Simulation summary

Calculations on a surface Ir atom (bonded to H and 9 Ir; 1.2 Å below the adsorbate-free surface's top heavy atom; one of 2 alike) beside intact adsorbed ZrCp(NMe2)3 on Ir(111), with a quarter layer of O in fcc hollows (2×2) (coverage 0.98 per nm²) with r²SCAN ΔSCF on r²SCAN+rVV10 geometries (remark: its lab check passed, but had no case like this) yield a BE(Ir 4f7/2) relative to the Fermi edge with single-line experimental calibration of 60.38 eV, a ΔE_B(Ir 4f7/2) relative to the substrate line of -0.43 eV, an initial-state term of ΔE_B(Ir 4f7/2) relative to the substrate line of -0.53 eV and a final-state term of ΔE_B(Ir 4f7/2) relative to the substrate peak of 0.10 eV.